Simulation summary

compound  space group  functional  net magnetic moment μ [Bohr magnetons per atom]
Bi$_{24}$Ga$_7$AsO$_{48}$  Cm  r²SCANh  0.00
Hg3Te2S  Imm2  r²SCAN+rVV10  0.00